First-principles data

- LiBC4O8 in Pnma: r2SCAN shifted to the HSE06 gap onset of direct absorption at 1 per μm 5.43 eV, calculated onset above band gap 0.16 eV, onset of direct absorption at 10 per μm 6.08 eV, direct absorption at 589 nm 0.00 per μm, efficiency of an ideal solar cell 0.5 μm thick by direct absorption 0.0 %
- C10H8CdCl2I2N2 in P21/c: r2SCAN+rVV10 shifted to the HSE06 gap onset of direct absorption at 1 per μm 4.09 eV, calculated onset above band gap 0.53 eV, onset of direct absorption at 10 per μm 4.91 eV, direct absorption at 589 nm 0.00 per μm, efficiency of an ideal solar cell 0.5 μm thick by direct absorption 0.1 %
- NaV(SO4)2 in R-3: r2SCAN+U shifted to the HSE06 gap onset of direct absorption at 1 per μm 3.55 eV, calculated onset above band gap 0.14 eV, onset of direct absorption at 10 per μm 5.00 eV, direct absorption at 589 nm 0.00 per μm, efficiency of an ideal solar cell 0.5 μm thick by direct absorption 0.7 %
- C16H13N3S2 in P2_1: r2SCAN+rVV10 shifted to the HSE06 gap onset of direct absorption at 1 per μm 4.17 eV, calculated onset above band gap 0.21 eV, onset of direct absorption at 10 per μm 4.38 eV, direct absorption at 589 nm 0.00 per μm, efficiency of an ideal solar cell 0.5 μm thick by direct absorption 0.0 %
- Ba2PuHfO6 in R-3: r2SCAN shifted to the HSE06 gap onset of direct absorption at 1 per μm 4.02 eV, calculated onset above band gap 0.27 eV, onset of direct absorption at 10 per μm 5.90 eV, direct absorption at 589 nm 0.00 per μm, efficiency of an ideal solar cell 0.5 μm thick by direct absorption 0.0 %
- BaAl4S7 in Pmn2_1: r2SCAN shifted to the HSE06 gap onset of direct absorption at 1 per μm 4.58 eV, calculated onset above band gap 0.43 eV, onset of direct absorption at 10 per μm 4.98 eV, direct absorption at 589 nm 0.00 per μm, efficiency of an ideal solar cell 0.5 μm thick by direct absorption 0.0 %
- RbSO2F in P21/m: r2SCAN shifted to the HSE06 gap onset of direct absorption at 1 per μm 5.81 eV, calculated onset above band gap 0.00 eV, onset of direct absorption at 10 per μm 5.89 eV, direct absorption at 589 nm 0.00 per μm, efficiency of an ideal solar cell 0.5 μm thick by direct absorption 0.0 %
- C6H21Cl3N2 in P2_1: r2SCAN+rVV10 shifted to the HSE06 gap onset of direct absorption at 1 per μm 7.12 eV, calculated onset above band gap 0.12 eV, onset of direct absorption at 10 per μm 7.48 eV, direct absorption at 589 nm 0.00 per μm, efficiency of an ideal solar cell 0.5 μm thick by direct absorption 0.0 %
- magnesium nitride chloride in R-3m: r2SCAN shifted to the HSE06 gap onset of direct absorption at 1 per μm 3.69 eV, calculated onset above band gap 0.04 eV, onset of direct absorption at 10 per μm 5.21 eV, direct absorption at 589 nm 0.00 per μm, efficiency of an ideal solar cell 0.5 μm thick by direct absorption 0.5 %
- B8O in C2/m: r2SCAN shifted to the HSE06 gap onset of direct absorption at 1 per μm 3.78 eV, calculated onset above band gap 0.49 eV, onset of direct absorption at 10 per μm 4.44 eV, direct absorption at 589 nm 0.00 per μm, efficiency of an ideal solar cell 0.5 μm thick by direct absorption 0.4 %
- KLuBeS3 in Cmcm: r2SCAN shifted to the HSE06 gap onset of direct absorption at 1 per μm 3.73 eV, calculated onset above band gap 0.14 eV, onset of direct absorption at 10 per μm 4.43 eV, direct absorption at 589 nm 0.00 per μm, efficiency of an ideal solar cell 0.5 μm thick by direct absorption 0.4 %
- Bi4Ta2O11 in P-1: r2SCAN shifted to the HSE06 gap onset of direct absorption at 1 per μm 4.17 eV, calculated onset above band gap 0.11 eV, onset of direct absorption at 10 per μm 4.38 eV, direct absorption at 589 nm 0.00 per μm, efficiency of an ideal solar cell 0.5 μm thick by direct absorption 0.0 %
- KTlSiS3 in C2/m: r2SCAN+rVV10 shifted to the HSE06 gap onset of direct absorption at 1 per μm 3.51 eV, calculated onset above band gap 0.57 eV, onset of direct absorption at 10 per μm 3.73 eV, direct absorption at 589 nm 0.00 per μm, efficiency of an ideal solar cell 0.5 μm thick by direct absorption 1.2 %
- C10H14DyN3O10 in P-1: r2SCAN+rVV10 shifted to the HSE06 gap (remark: 4f levels left out) onset of direct absorption at 1 per μm 3.59 eV, calculated onset above band gap 0.09 eV, onset of direct absorption at 10 per μm 5.28 eV, direct absorption at 589 nm 0.00 per μm, efficiency of an ideal solar cell 0.5 μm thick by direct absorption 0.8 %
- Fr2NaAl3F12 in R-3m: r2SCAN shifted to the HSE06 gap onset of direct absorption at 1 per μm 9.25 eV, calculated onset above band gap 0.17 eV, onset of direct absorption at 10 per μm 10.19 eV, direct absorption at 589 nm 0.00 per μm, efficiency of an ideal solar cell 0.5 μm thick by direct absorption 0.0 %
- C10H10N2O in P-1: r2SCAN+rVV10 shifted to the HSE06 gap onset of direct absorption at 1 per μm 3.71 eV, calculated onset above band gap 0.02 eV, onset of direct absorption at 10 per μm 3.76 eV, direct absorption at 589 nm 0.00 per μm, efficiency of an ideal solar cell 0.5 μm thick by direct absorption 0.5 %
- Na2LiNpO4 in P2/m: r2SCAN shifted to the HSE06 gap onset of direct absorption at 1 per μm 3.37 eV, calculated onset above band gap 0.04 eV, onset of direct absorption at 10 per μm 3.37 eV, direct absorption at 589 nm 0.00 per μm, efficiency of an ideal solar cell 0.5 μm thick by direct absorption 1.8 %
- LaAcS4 in Cm: r2SCAN+rVV10 shifted to the HSE06 gap onset of direct absorption at 1 per μm 3.57 eV, calculated onset above band gap 0.61 eV, onset of direct absorption at 10 per μm 3.64 eV, direct absorption at 589 nm 0.00 per μm, efficiency of an ideal solar cell 0.5 μm thick by direct absorption 0.8 %
- niobium dioxyfluoride in Amm2: r2SCAN shifted to the HSE06 gap onset of direct absorption at 1 per μm 3.76 eV, calculated onset above band gap 0.59 eV, onset of direct absorption at 10 per μm 3.83 eV, direct absorption at 589 nm 0.00 per μm, efficiency of an ideal solar cell 0.5 μm thick by direct absorption 0.4 %
- Sr4HfO6 in R-3c: r2SCAN shifted to the HSE06 gap onset of direct absorption at 1 per μm 5.37 eV, calculated onset above band gap 0.00 eV, onset of direct absorption at 10 per μm 5.56 eV, direct absorption at 589 nm 0.00 per μm, efficiency of an ideal solar cell 0.5 μm thick by direct absorption 0.0 %
- Na2BaSiO4 in I-42m: r2SCAN shifted to the HSE06 gap onset of direct absorption at 1 per μm 6.38 eV, calculated onset above band gap 0.64 eV, onset of direct absorption at 10 per μm 6.93 eV, direct absorption at 589 nm 0.00 per μm, efficiency of an ideal solar cell 0.5 μm thick by direct absorption 0.0 %
- Ra3Hf2O7 in I4/mmm: r2SCAN shifted to the HSE06 gap onset of direct absorption at 1 per μm 5.30 eV, calculated onset above band gap 0.15 eV, onset of direct absorption at 10 per μm 6.00 eV, direct absorption at 589 nm 0.00 per μm, efficiency of an ideal solar cell 0.5 μm thick by direct absorption 0.0 %
- KS2F9 in P-1: r2SCAN+rVV10 shifted to the HSE06 gap onset of direct absorption at 1 per μm 5.59 eV, calculated onset above band gap 0.02 eV, onset of direct absorption at 10 per μm 5.59 eV, direct absorption at 589 nm 0.00 per μm, efficiency of an ideal solar cell 0.5 μm thick by direct absorption 0.0 %
- SrBrCl in P21/m: r2SCAN+rVV10 shifted to the HSE06 gap onset of direct absorption at 1 per μm 6.34 eV, calculated onset above band gap 0.07 eV, onset of direct absorption at 10 per μm 6.74 eV, direct absorption at 589 nm 0.00 per μm, efficiency of an ideal solar cell 0.5 μm thick by direct absorption 0.0 %
- Sr4Ta2O9 in P-3c1: r2SCAN shifted to the HSE06 gap onset of direct absorption at 1 per μm 6.05 eV, calculated onset above band gap 0.27 eV, onset of direct absorption at 10 per μm 6.28 eV, direct absorption at 589 nm 0.00 per μm, efficiency of an ideal solar cell 0.5 μm thick by direct absorption 0.0 %
- Rb2ThBr5Cl in I4mm: r2SCAN+rVV10 shifted to the HSE06 gap onset of direct absorption at 1 per μm 5.50 eV, calculated onset above band gap 0.26 eV, onset of direct absorption at 10 per μm 5.58 eV, direct absorption at 589 nm 0.00 per μm, efficiency of an ideal solar cell 0.5 μm thick by direct absorption 0.0 %
- KYCdBr6 in P-31c: r2SCAN+rVV10 shifted to the HSE06 gap onset of direct absorption at 1 per μm 4.75 eV, calculated onset above band gap 0.04 eV, onset of direct absorption at 10 per μm 5.08 eV, direct absorption at 589 nm 0.00 per μm, efficiency of an ideal solar cell 0.5 μm thick by direct absorption 0.0 %
- Sr3(SeO3)2Cl2 in C2: r2SCAN shifted to the HSE06 gap onset of direct absorption at 1 per μm 5.75 eV, calculated onset above band gap 0.06 eV, onset of direct absorption at 10 per μm 6.54 eV, direct absorption at 589 nm 0.00 per μm, efficiency of an ideal solar cell 0.5 μm thick by direct absorption 0.0 %
- Rb3K2InBr6 in C2/m: r2SCAN+rVV10 shifted to the HSE06 gap onset of direct absorption at 1 per μm 4.02 eV, calculated onset above band gap 0.06 eV, onset of direct absorption at 10 per μm 4.55 eV, direct absorption at 589 nm 0.00 per μm, efficiency of an ideal solar cell 0.5 μm thick by direct absorption 0.0 %
- Sr2Ca(AsO4)2 in R-3m: r2SCAN shifted to the HSE06 gap onset of direct absorption at 1 per μm 6.48 eV, calculated onset above band gap 0.33 eV, onset of direct absorption at 10 per μm 7.03 eV, direct absorption at 589 nm 0.00 per μm, efficiency of an ideal solar cell 0.5 μm thick by direct absorption 0.0 %
- SrCdGeCl6 in P4_2nm: r2SCAN+rVV10 shifted to the HSE06 gap onset of direct absorption at 1 per μm 4.12 eV, calculated onset above band gap 0.01 eV, onset of direct absorption at 10 per μm 4.14 eV, direct absorption at 589 nm 0.00 per μm, efficiency of an ideal solar cell 0.5 μm thick by direct absorption 0.0 %
- C8H8O3 in P-1: r2SCAN+rVV10 shifted to the HSE06 gap onset of direct absorption at 1 per μm 3.71 eV, calculated onset above band gap 0.09 eV, onset of direct absorption at 10 per μm 3.92 eV, direct absorption at 589 nm 0.00 per μm, efficiency of an ideal solar cell 0.5 μm thick by direct absorption 0.5 %